Calculated properties

crystal, symmetry, system, functional, electron affinity [eV]
(100)-oriented Ag2AlBSe4 surface, I-4, d_slab = 14.4 Å, HSE03, 4.69
MgCN2 (magnesium cyanamide), P63/mmc, "(11-20) surface plane, d_slab = 8.1 Å", HSE, 1.64